Computed values

Within r2SCAN+D3(BJ), Cl substituting for S (site 2 of 3) in Zn6S3Se2Te (space group Cm) (1 in 9) is found to have a substitution energy of 1.85 eV.

PtPd2Te6 (space group R-3) was studied in DFT-PBEsol, where its formation energy equals -0.38 eV per atom.

The (010) surface plane of Nb-W-Mo compound NbW₂Mo (space group Immm, orthorhombic) (film 9.0 angstroms in thickness) was studied in AM05 (remark: doubtful: it includes the strain energy of another functional's geometry), where its surface energy equals 3.36 J/m².

A neutral missing antimony atom (v_Sb) (site 2 of 7) in gallium aluminum antimonide (GaAl₆Sb₇) (space group R3m, rhombohedral) (42-atom supercell) was studied in DFT (r2SCAN), where its net spin moment of the cell equals 1 μB and its largest spin moment on one atom equals 0.148 μB.